Simulation summary

* LaBr2Cl [P21/m]: r²SCAN+rVV10 energy above the convex hull 0.0 meV/atom, cohesive energy 4.62 eV/atom, D_calc 4.75 g/cc
* LaMgNi₂Zn₂ [P3̄m1, #164]: DFT-r2SCAN ε″ (interband, 0.5 eV) 68, ε″ (interband, 0.75 eV) 56, ε″ (interband, 1 eV) 43, ε″ (interband, 1.25 eV) 34, ε″ (interband, 1.5 eV) 28, ε″ (interband, 2 eV) 17
* Mg2Ge [P4/nmm]: DFT-r2SCAN formation energy from the elements -0.22 eV/atom; vs experiment: Mg2Ge (Fm-3m): formation enthalpy -114 kJ/mol
* Y₃Ni₂ [Cmmm, #65]: DFT-r2SCAN magnetization M 0.12 μB/atom
* TiNb₂Si₆ [C222, #21]: DFT-r2SCAN ε′(633 nm) 17, imaginary part of the dielectric function at 633 nm 17
* Cu₂AuF₆ [C2/c, #15]: DFT-r2SCAN formation energy from the elements -1.46 eV/atom
* GdTa₇O₁₉ [P6̄c2, #188]: DFT-r2SCAN stiffness coefficient c11 274 GPa, stiffness coefficient c12 236 GPa, stiffness coefficient c13 100 GPa, stiffness coefficient c33 400 GPa, stiffness coefficient c44 78.4 GPa
* KBiHgF₆ [P3̄1c, #163]: DFT-r2SCAN energy above the convex hull 91 meV/atom, cohesive energy 3.30 eV/atom, D_calc 5.44 g/cc, ΔE_f with SOC -2.238 eV/atom
* CsBC₃BrF₉ [P2₁3, #198]: DFT-r2SCAN bandgap pressure coefficient α_P 72.5 meV/GPa, theoretical band gap volume deformation potential -0.61 eV, theoretical dE_g^dir/d ln V -0.67 eV, hydrostatic bulk modulus 8.4 GPa
* ScPSe2S2 [P-1]: r²SCAN+rVV10 stiffness coefficient c24 -1.5 GPa, stiffness coefficient c25 0.5 GPa, stiffness coefficient c26 -4.8 GPa, stiffness coefficient c34 2.9 GPa, stiffness coefficient c35 -0.4 GPa, stiffness coefficient c36 0.5 GPa
* Sr₂CoTcO₆ [P1̄, #2]: r²SCAN+U shifted to the HSE06 gap n(0) 2.75, clamped-ion dielectric permittivity ε(∞) 7.57, optical constant n at 589 nm 2.79, static electronic birefringence 0.391, birefringence at 589 nm 0.479, photon energy at which the direct absorption coefficient reaches 1 μm⁻¹ 1.48 eV
* Ti2WRu [P4/mmm]: DFT-r2SCAN ε″ (interband, 3 eV) 20, ε″ (interband, 5 eV) 15